Computed values

* H-Si(100) surface (2×1, 1 H on each dimer atom), etch step (*Si)2(*SiH)SiH + HCl(g) → (*Si)(*SiH)SiHCl + *SiH (HCl breaking the Si-Si back bond; biaxially strained by +2%), A_cell = 1.23 nm²: HSE06-D3(BJ)//r2SCAN+rVV10 with a CCSD(T) cluster correction (remark: r2SCAN+rVV10 missed its lab check on barriers) E(TS) − E(adsorbed reactants) 1.51 eV, E_TS (relative to separated reactants) 1.32 eV, backward barrier 1.59 eV, ΔE‡_overall (maximum of E_j − E_i with state j after state i) 1.51 eV
* bare Ru(0001), surface Ru atom (bonded to H and 9 Ru, and to C of the adsorbate; level with the adsorbate-free surface's top heavy atom; one of 2 alike) beside the adsorbed product of the step ZnEt2 → ZnEt* + Et*, coverage 0.99 per nm²: PBEsol ΔSCF on r2SCAN+rVV10 geometries (remark: its lab check passed, but had no case like this; the product may have lower forms) E_B(Ru 3d5/2) (E_F = 0, calibrated to one experimental line) 279.81 eV, Ru 3d5/2 chemical shift referenced to the substrate's own Ru 3d5/2 line -0.18 eV
* Pt(CO)2(NH3)⁺ + CO dissociation channel of isolated Pt(CO)3(NH3)⁺: ωB97M-V//ωB97X-D3(BJ) (remark: not checked against measurements; far from the other functionals) ΔE_diss(0 K) 0.56 eV
* the gas-phase dissociative ionization e⁻ + nBuNH2 → NH2CH2CH2⁺ (rearranged) + C2H5 + 2 e⁻, parent molecule: butylamine: ωB97M-V//ωB97X-D3(BJ) thermochemical onset at 0 K 8.90 eV
* quartz (silicon dioxide) (P3_221, trigonal), P_Si–N_O pair, charge +1, spin 1/2, about C1 symmetry, nucleus: P with 3 O at 1.53 Å and 1 N at 1.62 Å, part of the defect, 1.62 Å from the atom with the most spin: r2SCAN on HSE06 geometries atomic spin population (Voronoi partitioning) 0.004 electrons
* SiH3(NEt2) adsorbed on bare C54-TiSi2(001), molecular adsorption, coverage 0.64 nm⁻²: r2SCAN+rVV10 (remark: the thin slab distorts; the surface is metastable, as it has a lower form; a bond of the surface opens) minimum Si–Si bond length, adsorbate to surface 2.56 Å, shortest N_ads–Ti_surf bond distance 2.15 Å, shortest H_ads–Ti_surf bond distance 1.83 Å, largest change in Si–N bond distance upon adsorption 0.229 Å, largest change in Si–H bond distance upon adsorption 0.204 Å, largest change in C–N bond distance upon adsorption 0.030 Å
* aniline adsorbed on hydroxylated α-Al2O3(0001), with 15.3 bridging OH per nm², molecular adsorption, coverage 0.73 nm⁻²: RPA@PBEsol//r2SCAN+rVV10 (remark: not checked against measurements) adsorption energy, defined as E(adsorbate/surface) − E(surface) − E(free adsorbate) -0.49 eV
* Cu_3 on Ge(100)-(2×1) fully terminated by H at one H per dimer atom, unreacted on the surface: r2SCAN+rVV10 (remark: this method missed its lab check; rests on an intact structure that is metastable against reacting with the surface; the flat form isn't level) energy of the heaped or upright form less the flat-lying form 0.00 eV
* an extra Pt atom in amorphous TiN, relaxed from the largest voids, mean over sites: r²SCAN (remark: a learned potential made the glass) Bader charge of Pt at its equilibrium site -1.18 e, Bader atomic volume of Pt in the relaxed resting position 23.6 Å^3, μ(Pt) at the equilibrium site 0.0 μB, first-neighbour distance of the Pt atom at its local energy minimum 2.27 Å
* amorphous ternary oxide containing indium and gallium in a mole ratio of 1 to 1, O vacancy (charge +1; the missing O was bonded to 1 In and 2 Ga; nearest metals Ga at 1.7 Å, Ga at 2.0 Å, In at 2.3 Å, In at 3.5 Å and In at 3.5 Å): r²SCAN (remark: not checked against measurements; a learned potential made the glass; this form is never the stable one in HSE06) rms EPR linewidth ΔB_rms (whole pattern, In, Ga and H hyperfine structure) 67.7 mT, root-mean-square width of the entire electron spin resonance spectrum arising from indium, gallium and hydrogen hyperfine interactions (neglecting the nucleus that broadens it most) 36.6 mT, spin PR (fraction of the ~180-atom supercell) 0.045
* bare TiN(100) slab, bis(cyclopentadienyl)ruthenium adsorbed on a full inhibitor layer of ethanol (bound by EtOH → C2H5O* + ½ H2; 6.7 per nm²), less one molecule per cell,, in-plane cell area 1.78 nm²: transition-state theory on optB88-vdW//r2SCAN+rVV10 (remark: not checked against measurements; its electronic state is in doubt; with estimated vibrations) Arrhenius activation energy of molecular desorption at 250 °C 0.76 eV, log10 of the molecular desorption rate constant in s⁻¹ at 150 °C 7.2, log10 of the molecular desorption rate constant in s⁻¹ at 250 °C 8.9, log10 of the molecular desorption rate constant in s⁻¹ at 350 °C 10.1
* a-InGaZnO4 at a low density of 4.75 g/cm³, O atom (bonded to 1 In, 1 Ga and 1 Zn; 3.90 Å from the defect) at an O vacancy holding one H (charge +1; as H on metal; the missing O was bonded to 1 In and 2 Ga; nearest metals In at 2.0 Å, Ga at 2.7 Å, Ga at 2.9 Å, Zn at 3.2 Å and Zn at 3.3 Å): LAK on r2SCAN geometries (remark: such values missed their lab check; a learned potential made the glass; includes a lasting rearrangement of the glass) electric quadrupole coupling constant C_Q of the O-17 nucleus 4.23 MHz
* an antiparallel bilayer of SnS2 sliding from AbC AcB to AbC BaC stacking, under a vertical pressure of 8 GPa, sites lettered from the bottom, anions in capitals: optB86b-vdW (remark: not checked against measurements) lattice constant set equal to that of the freestanding monolayer 3.669 Å, change in the vacuum-to-vacuum electric potential difference, top minus bottom -188.3 mV, switchable 2D polarization (half the absolute change in out-of-plane dipole moment per unit area) 0.833 pC/m, 2D stiffness coefficient C11 of a single layer 73.3 N/m, 2D stiffness coefficient C12 of a single layer 17.4 N/m
* Pt-substituted TaSi2(10-12) (Si-terminated, one Si → Pt, site depth 1.9 Å): rev-vdW-DF2 z(Pt) − z(top atoms of clean surface) -1.87 Å, off-site relaxation distance of platinum 0.10 Å, closest platinum–silicon contact distance 2.52 Å, closest platinum–tantalum contact distance 2.67 Å, partial charge on Pt from Bader analysis -1.31 e, largest host-lattice atomic displacement u_max 0.18 Å
* bare alpha-MoO3(010), ligand transfer O* + Hacac → O-H* + acac*, which hands acac to a top Mo atom (originally bonded to 6 O), 1.29 nm² slab cell: RPBE//r2SCAN+rVV10 (remark: not checked against measurements; the slab may be too thin) forward activation barrier starting from the adsorbed reactant 1.86 eV, E_TS relative to the separated reactants 2.11 eV, barrier height for the reverse reaction 0.33 eV, maximum energy climb along the reaction path, from any state to a later one 2.11 eV
* nickel monosilicide (Pnma, orthorhombic), point defect Ti_i: r²SCAN (remark: not checked against measurements; it pushes an atom of Ni off its site) solution energy of Ti relative to bulk Ti 1.81 eV